Computed values

According to ωB97M-V//r2SCAN+rVV10, CF$_2$ on hydroxylated bixbyite Y$_2$O$_3$(111) with 3.1 bridging OH per nm² (associative (non-dissociative) adsorption at 0.52 nm⁻²) (remark: not checked against measurements; at best metastable, as a reacted form is lower in r2SCAN+rVV10) has an electronic adsorption energy ΔE$_{ads}$, exothermic negative of -2.28 eV. According to DFT (r2SCAN), an O atom (bonded to 2 In and 1 Ga; 3.07 Å from the defect) at interstitial H (charge -1; as a hydroxyl; nearest metals In at 2.5 Å, Zn at 2.5 Å, In at 2.8 Å, Ga at 2.9 Å and In at 3.0 Å) in low-density non-crystalline InGaZnO$_4$ (mass density 4.75 g/cm³) (remark: such values missed their lab check; a learned potential made the glass; metals trap two of the electrons, and in HSE06 such forms are almost never as stable as charge +1) has a C_Q(¹⁷O) of 6.15 MHz and a quadrupolar asymmetry parameter η$_Q$ of 0.52. According to scalar-relativistic CCSD(T), an isolated pair of neutral Al and Cl atoms (lowest electronic state found, spin-unrestricted) (remark: unlike r2SCAN's) has a 2M_S at R = 0.6 Å of 0.00. According to r2SCAN on HSE06 geometries, interstitial Na in alpha-quartz SiO2 (space group P3221) (charge 0, spin 1/2, about C1 symmetry, nucleus: O with 2 Si at 1.60 to 1.72 Å and 1 Na at 2.18 Å, 1.72 Å from the atom with the most spin) (remark: this charge is never the stable one) has a nuclear quadrupole coupling constant of ¹⁷O of -5.61 MHz and a Voronoi atomic spin population ρ of 0.021 electrons. According to RPBE//rev-vdW-DF2, PH$_3$ adsorbed on Si-terminated t-MoSi$_2$(112) (remark: the same calculation in rev-vdW-DF2 missed its lab check) has an adsorbate binding energy (negative = attractive) of -0.24 eV. At the rev-vdW-DF2 level, a 2-atom Cu cluster on chlorinated monoclinic HfO2(-111), with 2.3 terminal Cl and 6.9 bridging Cl per nm² (best structure found, including reacted configurations) (remark: the same calculation in r2SCAN+rVV10 missed its lab check; it reacts with the surface, and a lower structure may well be missing) shows an energy gain per atom on clustering of isolated adatoms (positive if clustering is favorable) of 0.13 eV, an energy per atom relative to the bulk metal of 1.78 eV and a cluster binding energy per atom with respect to atoms in vacuum (> 0 if bound) of 1.82 eV. According to PBE0-D3(BJ)//ωB97X-D3(BJ), the gas-phase dissociative ionization e⁻ + SiH2(OEt)2 → SiH(OEt)2⁺ + H + 2 e⁻ (remark: not checked against measurements) has a thermochemical threshold at 0 K of 10.06 eV. According to DFT (r2SCAN), O vacancy in amorphous In–Ga–Zn–O with a cation ratio In:Ga:Zn of 3:1:1 (realization no. 7 of the 168-atom cell) (remark: a learned potential made the glass; not checked against measurements) has a mean energy over all O sites relative to the most stable form found, charge +2, each only locally relaxed of 1.22 eV and a width (σ) of the energy distribution over all O sites, q = +2, each only locally relaxed of 0.68 eV. According to rev-vdW-DF2//r2SCAN+rVV10, HfCl$_4$ adsorbed on chlorinated rutile TiO$_2$(110) with 2.6 terminal and 2.6 bridging Cl per nm² (associative (non-dissociative) adsorption at 0.87 nm⁻²) (remark: not checked against measurements; depends on the slab's thickness) has an electronic adsorption energy ΔE$_{ads}$, exothermic negative of -0.81 eV. At the LAK level, YPtIn (space group P-62m) (r2SCAN structure) shows a (ρ₀λ)_a, constant mean free path of 21.1 ×10⁻¹⁶ Ω m², a ρλ along the c axis at constant λ of 9.43 ×10⁻¹⁶ Ω m² and a resistivity-mean free path product ρλ in the constant-λ approximation (from the orientationally averaged conductivity) of 14.9 ×10⁻¹⁶ Ω m². According to DFT (r2SCAN), N_O in a stack of (001)-oriented m-HfO$_2$ between (001)-oriented TaC electrodes (site coordinated to 2 Hf and 1 Ta, 2.1 Å from the electrode's surface plane at interface 1, 7.5×10¹³ cm⁻²) (remark: one site in one model) has a change in the electrode's Bader electron count caused by the defect of -0.26, a nearest-neighbour distance of the N atom (N–Hf) of 1.92 Å and a net atomic charge of N from Bader analysis of -1.60 e. At the HISS level, an O vacancy with added 2 H near the interface of monoclinic HfO2(001) on amorphous SiO2 (0.5 Å into the monoclinic HfO2 from interface 2) (remark: one site in one model; includes a wider rearrangement of the stack; a nearby site is lower; a lower state of another sort isn't counted; not checked against measurements) shows a binding energy against dissociation into 2 free H atoms (positive = bound), with charge +2 conserved of 6.08 eV and a binding energy (positive if bound) relative to 2 free H atoms (Fermi level at mid-gap of monoclinic HfO2) of 6.08 eV. At the r2SCAN ΔSCF on r2SCAN+rVV10 geometries level, an Al atom (in C2H6Al; bonded to 2 C, and to 3 N of the surface) of the adsorbed product of the step N-H* + AlMe3 → N-AlMe2* + CH4 on β-Si$_3$N$_4$ (0001) facet functionalized with NH$_2$ at 6.0/nm² and NH at 6.0/nm² (adsorbed at an areal density of 0.67/nm²) (remark: its lab check passed, but had no case like this; its calibration, in a metal, may not carry over; the product may have lower forms) shows an Al 2p3/2 binding energy (referenced to the vacuum level of the adsorbate-free surface, calibrated to one measured line) of 76.68 eV. According to HSE06-D3(BJ)//r2SCAN+rVV10, the reaction [C4H10O3P]* + Ru(tmm)(CO)3 → [C4H10O3P]Ru(tmm)(CO)2* + CO (Ru(tmm)(CO)3 = tricarbonyl(trimethylenemethane)ruthenium) at a full inhibitor layer of butylphosphonic acid (bound by BuPO3H2 + H* → PC4H10O3* + H2; 5.1 per nm²), less one molecule per cell, on dimerized Si(100)-(2×1) surface saturated with one H atom per dimer atom (simulation cell cross-section 1.18 nm²) (remark: not checked against measurements; from a constrained structure, not a true saddle) has a TS energy relative to separated reactants of 1.92 eV and an activation barrier relative to the adsorbed state of 2.46 eV. According to rev-vdW-DF2, the reaction (EtCp)* + O* → cyclo[C(CHCH3)CHCHCHCH]* + OH* on Ru(0001) has a breaking C-H bond distance at the TS of 1.41 Å, a transition-state H–O distance for the bond being formed of 1.35 Å, a magnitude of the imaginary frequency at the transition state in the rigid-slab approximation of 1411 1/cm, a Bader charge on the adsorbate in the transition state (net) of -1.06 e and a zero-point energy correction to the forward activation energy of -0.13 eV. According to DFT (PBEsol), the band of the antisymmetric Hf-Cl stretch of Cl bonded to Hf (one mode per cell) at the reacting site before the step O-H* + O-HfCl3* → (O)2HfCl2* + HCl (earlier: HfCl4 binds at O-H and loses Cl as HCl) on hydroxylated (0001) surface of α-Al$_2$O$_3$ at a bridging OH coverage of 15.3 nm⁻² (supercell cross-section 1.4 nm²) has an avg. bond length (stretching bonds) of 2.405 Å. According to ωB97M-V//ωB97X-D3(BJ), gas-phase ligand exchange between MoCl$_4$ and SiH$_2$I$_2$ to form MoCl$_3$I and SiH$_2$ClI (remark: not checked against measurements) has a ΔH of reaction at 298 K of -19.6 kJ/mol, a Gibbs free energy change for the reaction at 100 °C and 1 bar of -24.7 kJ/mol, a Gibbs free energy change for the reaction at 200 °C and 1 bar of -26.0 kJ/mol, a Gibbs free energy change for the reaction at 300 °C and 1 bar of -27.3 kJ/mol and a Gibbs free energy change for the reaction at 400 °C and 1 bar of -28.5 kJ/mol. At the transition-state theory on r2SCAN+rVV10 level, the reaction Ru(dmbd)(CO)3 → Ru(dmbd)(CO)2* + CO (Ru(dmbd)(CO)3 = tricarbonyl(2,3-dimethylbutadiene)ruthenium) on amorphous Ta$_2$O$_5$ with 4.7×10¹⁴ OH/cm² (supercell area 1.27 nm², p$_{gas}$ = 10 Pa) (remark: this method missed its lab check on sticking probabilities; one patch of a glass that a learned potential made; other bonds change too; the slab has a lower form) shows an Arrhenius activation energy of the surface reaction starting from the adsorbed state at 250 °C of 1.76 eV, a log10 of the prefactor of the reaction from the adsorbed state in s⁻¹ at 250 °C of 13.5, a log10(k/s⁻¹) from the adsorbed state at 250 °C of -3.5, a log10 of the rate constant of the reverse reaction in s⁻¹ at 250 °C of 7.0 and a log10 of the reaction probability per impingement at T = 250 °C of -11.5. According to LDA on r2SCAN+rVV10 geometries, a free-standing (210) slab of antipolar orthorhombic (Pbca) Hf$_{0.5}$Zr$_{0.5}$O$_2$ with 7 cation layers (hkl relative to a 10.0 Å × 5.2 Å × 5.1 Å cell, alternating Hf and Zr cation planes, unpassivated) (remark: not checked against measurements) has a surface energy σ (mean of both faces) of 1.90 J/m2, a ΔE vs. bulk monoclinic (P21/c) of 648.1 meV per cation, a polymorph energy of the bulk from which the slab was cut, measured from the monoclinic (P21/c) bulk of 27.2 meV per cation and an unsigned vacuum potential jump ΔV$_{vac}$ between opposite faces of 0.22 eV. According to r2SCAN+rVV10, wurtzite Al$_{0.83}$Sc$_{0.17}$N doped with 8.33% Gd on the cation sites (unstressed, disorder represented by a single Al$_{36}$Sc$_8$Gd$_4$N$_{48}$ quasirandom cell) has a mean Bader charge on Al atoms of 2.49 e, a mean Bader charge on Gd atoms of 1.85 e, a mean Bader charge on Sc atoms of 1.88 e and a mean Bader charge on N atoms of -2.34 e. According to HSE06 ΔSCF on r2SCAN geometries, the point defect Zn$_\text{Zr}$ in baddeleyite (zirconia) (charge -2, atom: Zr with 7 O at 1.98 to 2.31 Å, 3.8 Å from the defect) (remark: such values missed their lab check, which had only other elements) has a Zr 3d core-level shift (CLS) referenced to the ideal bulk crystal of -0.52 eV. According to scalar-relativistic r2SCAN, an isolated system of one neutral germanium atom and one neutral tantalum atom (lowest state found, referenced to the free atoms) (remark: not checked against measurements) has an interaction energy at a separation of 0.8 Å of 464.2 eV and an interaction energy at a separation of 0.9 Å of 281.9 eV. At the r2SCAN+rVV10//rev-vdW-DF2 level, the bond scission of adsorbed SiBr$_3$ that gives SiBr$_2$* and Br* on molybdenum (111) (remark: the same calculation in rev-vdW-DF2 missed its lab check) shows a reaction barrier measured from the adsorbed reactant of 0.19 eV. At the ωB97M-V/SMD//B3LYP-D4 level, the third intermediate in the aqueous cleavage of the Si-C bond of SiF3-CH3 (a cluster model of a low-k organosilicate) by acid hydrolysis with H3O⁺ (3 further explicit waters, etchant at 1 mol/L, associative path; at this point: adduct) shows a Wiberg bond index (WBI) for the Si-C bond to the departing group of 0.81, an IAO charge on the central Si atom of 1.95 e, a charge of the departing C atom in the intrinsic atomic orbital basis of -0.94 e and a WBI(Si–O, new bond) of 0.33. At the B3LYP-D4/C-PCM level, the first transition state in the aqueous cleavage of the Ge-Ge bond of Ge(GeH3)(OH)2-GeH3 (a cluster model of germanium) by water (3 further explicit waters, in pure water, associative path; at this point: Ge-O forms and H transfer) shows a Ge–Ge distance to the leaving group of 2.441 Å, an imaginary-mode frequency ν$_i$ (magnitude) of 494 1/cm, a Ge···O distance for the bond being formed of 1.947 Å and an angle between the forming bond and the leaving-group bond of 108 deg. According to optB88-vdW//rev-vdW-DF2, CCCCC* → CCC* + C2* on Ni/Si-terminated NiSi(111) (remark: the same calculation in rev-vdW-DF2 missed its lab check; the surface itself rearranges) has a reaction barrier measured from the adsorbed reactant of 1.32 eV. At the BEEF-vdW on rescaled rev-vdW-DF2 geometries level, Cu(111) with one Cu atom 4.1 Å below the surface replaced by Al (remark: the same calculation in rev-vdW-DF2 missed its lab check on pure metals) shows an E$_f$(Al_Cu) with respect to solid Al and Cu of -0.68 eV. According to binary-encounter-Bethe (BEB) theory on Hartree-Fock orbitals with an ωB97M-V threshold, gaseous SiH2(NHMe2) (name: (dimethylamine)dihydridosilicon) (remark: not checked against measurements) has an electron collisional ionisation rate coefficient in a Maxwellian plasma with kT_e = 2 eV of 1.2e-15 m³/s, an electron collisional ionisation rate coefficient in a Maxwellian plasma with kT_e = 3 eV of 6.1e-15 m³/s, an electron collisional ionisation rate coefficient in a Maxwellian plasma with kT_e = 5 eV of 2.7e-14 m³/s and an electron collisional ionisation rate coefficient in a Maxwellian plasma with kT_e = 10 eV of 1.1e-13 m³/s. At the PBEsol (partly with r2SCAN force constants) + T-matrix and Boltzmann transport level, the point defect Fe$_\text{i}$ in α-gallium oxide (1 × 10^20 defects per cm^3, each with charge +2 and 4 unpaired electrons, no phonon scattering by free carriers) (remark: the same calculation in r2SCAN missed its lab check on dopants that give free carriers; the defect's scattering is probably a little low; leaves out scattering by the defect's spin or reorientation) shows a lattice thermal conductivity perpendicular to the c axis at room temperature of 11.3 W m-1 K-1 and a κ$_{ph}$(300 K) along c of 12.0 W m-1 K-1. According to r2SCAN-D4//ωB97X-D3(BJ), the product complex of the gas-phase ligand exchange Pt(MeCp)(CH3)3 + AlH3 → PtH(MeCp)(CH3)2 + AlH2(CH3) (S = 0) (remark: not checked against measurements) has an enthalpy relative to the separated reactants at 298 K of -116.6 kJ/mol. At the DFT (r2SCAN) level, InGaZnO$_4$ in the R3m structure with 11.1% Zr occupancy of the In positions (dopant density 1.4×10²¹ cm⁻³) (Ga and Zn on separate crystal planes, periodically arranged neutral dopants, cell fixed to the undoped r2SCAN one, spin-orbit interaction omitted) (remark: not checked against measurements) shows a relative band velocity at E$_F$ (doped/undoped, with the dopant-array band-folding correction) of 0.97, a Bloch spectral weight of the unfolded band at the Fermi level E$_F$ of 96 %, a Zr contribution to the band at the Fermi level of 1.1 % and a wavefunction weight of the undoped band on the replaced atom at k$_F$ of 3.0 %. At the B2GP-PLYP-D3(BJ)//ωB97X-D3(BJ) level, gaseous Co(CO) (name: carbonylcobalt) (remark: not checked against measurements) shows an EA (vertical) of 0.76 eV, an EA (adiabatic) of 0.81 eV and an anion vertical electron detachment energy (VEDE) of 0.81 eV.